## Rb₂SiH₆ (Fm-3m)
BLYP results
c44: 8.29 GPa
isotropic Poisson ratio (VRH): 0.259
longitudinal sound velocity v_l (polycrystalline): 3.341 km/s
shear sound speed (polycrystalline): 1.905 km/s
Debye temperature derived from elastic moduli: 248.9 K

## Zr₁₂Cu₃Ni (I4/mmm)
MACE-MPA-0 (machine-learned potential) results
c44: 50.23 GPa
isotropic Poisson ratio (VRH): 0.345
longitudinal sound velocity v_l (polycrystalline): 4.652 km/s
shear sound speed (polycrystalline): 2.264 km/s
Debye temperature derived from elastic moduli: 277.9 K

## Nb2Cu3 (P4/nmm)
PET-OMat-S (machine-learned potential) results
c44: 78.50 GPa
isotropic Poisson ratio (VRH): 0.380
longitudinal sound velocity v_l (polycrystalline): 4.843 km/s
shear sound speed (polycrystalline): 2.128 km/s
Debye temperature derived from elastic moduli: 293.4 K

## KInF₃ (R-3)
SevenNet-l3i5 (machine-learned potential) results
c44: 11.04 GPa
isotropic Poisson ratio (VRH): 0.340
longitudinal sound velocity v_l (polycrystalline): 3.490 km/s
shear sound speed (polycrystalline): 1.718 km/s
Debye temperature derived from elastic moduli: 213.5 K

## Ru₃CuAl₂ (P3m1)
MACE-MPA-0 (machine-learned potential) results
c44: 69.62 GPa
isotropic Poisson ratio (VRH): 0.303
longitudinal sound velocity v_l (polycrystalline): 5.902 km/s
shear sound speed (polycrystalline): 3.137 km/s
Debye temperature derived from elastic moduli: 435.6 K

## ScAgZnAl (F-43m), constrained to the ScCuZnAl lattice
r²SCAN results
c44: 91.50 GPa
isotropic Poisson ratio (VRH): 0.340
longitudinal sound velocity v_l (polycrystalline): 5.848 km/s
shear sound speed (polycrystalline): 2.881 km/s
Debye temperature derived from elastic moduli: 388.5 K

## Zr₃Fe₂Ni (I4/mmm)
SevenNet-l3i5 (machine-learned potential) results
c44: 15.55 GPa
isotropic Poisson ratio (VRH): 0.413
longitudinal sound velocity v_l (polycrystalline): 4.998 km/s
shear sound speed (polycrystalline): 1.923 km/s
Debye temperature derived from elastic moduli: 256.3 K

## SrFeSb₂O₆ (R3), constrained to the CaFeSb₂O₆ lattice
GGA-PBEsol results
c44: 46.26 GPa
largest on-site spin moment: 3.607 Bohr magnetons
isotropic Poisson ratio (VRH): 0.346
longitudinal sound velocity v_l (polycrystalline): 4.254 km/s
shear sound speed (polycrystalline): 2.065 km/s
Debye temperature derived from elastic moduli: 292.6 K

## Mn₃FeAl₄ (P4/mmm)
PET-OMat-S (machine-learned potential) results
remark: doubtful: it relaxed to a cell whose proportions differ from the given one's by over 8%
c44: 119.7 GPa
isotropic Poisson ratio (VRH): 0.273
longitudinal sound velocity v_l (polycrystalline): 6.783 km/s
shear sound speed (polycrystalline): 3.791 km/s
Debye temperature derived from elastic moduli: 535.1 K

## RuSn2 (Fm-3m)
HSE12s results
c44: 30.18 GPa
isotropic Poisson ratio (VRH): 0.385
longitudinal sound velocity v_l (polycrystalline): 4.327 km/s
shear sound speed (polycrystalline): 1.868 km/s
Debye temperature derived from elastic moduli: 228.9 K

## Ca₅Tl₄Sn (P4/mmm)
MACE-MPA-0 (machine-learned potential) results
c44: 22.95 GPa
isotropic Poisson ratio (VRH): 0.247
longitudinal sound velocity v_l (polycrystalline): 2.892 km/s
shear sound speed (polycrystalline): 1.677 km/s
Debye temperature derived from elastic moduli: 179.5 K

## AuCu₂Li (I-4m2)
PET-MAD-S 1.6 (machine-learned potential) results
c44: 52.91 GPa
isotropic Poisson ratio (VRH): 0.333
longitudinal sound velocity v_l (polycrystalline): 3.816 km/s
shear sound speed (polycrystalline): 1.911 km/s
Debye temperature derived from elastic moduli: 270.1 K